At the DFT-r2SCAN level, hexagonal Ti4CuAlN2 (P-6m2) shows a mass density of 5.061 g/cm3, an average nearest-neighbor distance of 2.244 Å, an a-axis lattice constant of 2.973 Å, a lattice parameter c of 13.29 Å and an Al-site bond length averaged over the 12 nearest neighbours of 2.895 Å.

At the DFT-r2SCAN level, trigonal CsYHgF6 (P312) (ε_[0001] = +2%, uniaxial) shows an a-axis lattice constant of 6.118 Å, a mass density of 4.358 g/cm3, an average nearest-neighbor distance of 2.295 Å, a shortest Hg nearest-neighbour distance of 2.316 Å, a longest Hg–X distance (X = first-shell neighbor) of 2.316 Å and a ⟨ε⊥⟩ of -0.398 %.

At the DFT-HSE06 level, MoOBr2I2 (C2/m) shows a computed bandgap energy of 0.00 eV.

At the DFT-PBEsol level, orthorhombic W3Ta (Pmm2) shows a mean atomic volume of 16.4 Å³ per atom.